Computed values

- cubic Ir7W (Fm-3m, #225): GGA-PBEsol mean density of states in a window of roughly ±0.4 eV centred on EF 0.709 states/eV per atom
- C54 TiSi2 (Fddd, #70), tungsten at the silicon position (W_Si), on 1 of 24 sublattice sites: HISS+SOC mean density of states in a window of roughly ±0.4 eV centred on EF 0.308 states/eV per atom
- Ca2RhPt3 (R-3m), Ir substituting for Pt, 1 in 12: HSE mean density of states in a window of roughly ±0.4 eV centred on EF 0.346 states/eV per atom
- cubic Fe3CaO4 (Pm-3m, #221): GGA-PBEsol mean density of states in a window of roughly ±0.4 eV centred on EF 0.726 states/eV per atom, spin polarization near the Fermi level -93.65 %, GH 64.97 GPa, Hill-averaged Young's modulus 173.4 GPa, largest normal-mode wavenumber at the simulation cell's Brillouin-zone center 579.9 cm^-1, largest atomic spin magnetic moment 3.539 Bohr magnetons
- MnFe3PtNi3 (Imm2), Zn substituting for Ni (site 2 of 3), 16.7% Zn: MGGAC mean density of states in a window of roughly ±0.4 eV centred on EF 0.613 states/eV per atom, spin polarization near the Fermi level -54.48 %, net magnetic moment of the simulation cell (spin only) 28.21 Bohr magnetons, largest atomic spin magnetic moment 3.577 Bohr magnetons
- monoclinic MoLaO4 (C2/c, #15), chlorine at the oxygen position (Cl_O) (4-fold site), on 1 of 16 sublattice sites: GGA-PBEsol mean density of states in a window of roughly ±0.4 eV centred on EF 0.362 states/eV per atom, spin polarization near the Fermi level 46.68 %, net magnetic moment of the simulation cell (spin only) 4.952 Bohr magnetons, largest atomic spin magnetic moment 0.839 Bohr magnetons
- trigonal In2RhMg6 (P31m, #157): r2SCAN-L (remark: doubtful) mean density of states in a window of roughly ±0.4 eV centred on EF 0.378 states/eV per atom
- orthorhombic MoV11 (Immm, #71), neutral vanadium vacancy (Vac_V) (site 4 of 5), 24-atom simulation cell: r2SCAN-L mean density of states in a window of roughly ±0.4 eV centred on EF 1.507 states/eV per atom
- cubic CuSbTe (P213, #198), phosphorus at the tellurium position (P_Te), on 1 of 8 sublattice sites: PBEsol+D3 mean density of states in a window of roughly ±0.4 eV centred on EF 0.460 states/eV per atom
- CrNi9Cu2 (P4/mmm), neutral Cu-on-Ni antisite (site 1 of 4), 48-atom cell: r²SCAN mean density of states in a window of roughly ±0.4 eV centred on EF 1.042 states/eV per atom, spin polarization near the Fermi level -33.98 %, net magnetic moment of the simulation cell (spin only) 25.78 Bohr magnetons, largest atomic spin magnetic moment 2.347 Bohr magnetons
- beta-AuTi3, tungsten at the gold position (W_Au), doped with 6.25% tungsten: GGA-PBEsol mean density of states in a window of roughly ±0.4 eV centred on EF 1.142 states/eV per atom
- Ti3SnC (Pm-3m): r²SCAN mean density of states in a window of roughly ±0.4 eV centred on EF 1.116 states/eV per atom, GH 23.15 GPa, Hill-averaged Young's modulus 66.23 GPa, second-order elastic constant C11 179.3 GPa, second-order elastic constant C12 148.9 GPa, second-order elastic constant C44 30.68 GPa
- Pt8In2P (Cmmm), Sn substituting for In, 1 in 6: r2SCAN+D3(BJ)-ATM mean density of states in a window of roughly ±0.4 eV centred on EF 0.385 states/eV per atom
- monoclinic Nb3HfCN2 (C2, #5): N12 mean density of states in a window of roughly ±0.4 eV centred on EF 0.419 states/eV per atom
- Ni3Cu3Al2 (P3m1), Pd substituting for Ni (next to 12 Ni), 16.7% Pd: BLYP mean density of states in a window of roughly ±0.4 eV centred on EF 0.769 states/eV per atom, spin polarization near the Fermi level -28.24 %, net magnetic moment of the simulation cell (spin only) 1.836 Bohr magnetons, largest atomic spin magnetic moment 0.585 Bohr magnetons
- orthorhombic Cu3SbS4 (Pmn21, #31), zirconium at the copper position (Zr_Cu) (site 2 of 2), on 1 of 12 sublattice sites: HSE (remark: doubtful: a missing or small moment may come from starting with too little spin, or none) mean density of states in a window of roughly ±0.4 eV centred on EF 0.259 states/eV per atom
- triclinic Ag5Pd2La4 (P-1, #2): HSE03 mean density of states in a window of roughly ±0.4 eV centred on EF 0.604 states/eV per atom
- SrPdAuSi2 (I-4m2), In substituting for Si, 1 in 10: HSE mean density of states in a window of roughly ±0.4 eV centred on EF 0.343 states/eV per atom
- Y2BiO2 (I4/mmm): mBEEF mean density of states in a window of roughly ±0.4 eV centred on EF 0.119 states/eV per atom
- Sc2ZrNi4Si4 (Immm), Ge substituting for Si (9-fold site), 12.5% Ge: mBEEF mean density of states in a window of roughly ±0.4 eV centred on EF 0.482 states/eV per atom
- tetragonal Co6MoTi (P4/mmm, #123), neutral titanium vacancy (V_Ti), 32-atom simulation cell: GGA-PBEsol mean density of states in a window of roughly ±0.4 eV centred on EF 1.269 states/eV per atom, spin polarization near the Fermi level -11.86 %, net magnetic moment of the simulation cell (spin only) 4.439 Bohr magnetons, largest atomic spin magnetic moment 0.566 Bohr magnetons
- Zr3Ti3C2N4 (Pmm2), Hf substituting for Zr (next to 6 N), 16.7% Hf: GGA-PBEsol mean density of states in a window of roughly ±0.4 eV centred on EF 0.331 states/eV per atom
- Nb2CrMn (P4/mmm): GGA-PBEsol mean density of states in a window of roughly ±0.4 eV centred on EF 0.720 states/eV per atom
- Pd2Ag7 (P-62m): DFT-LDA mean density of states in a window of roughly ±0.4 eV centred on EF 0.330 states/eV per atom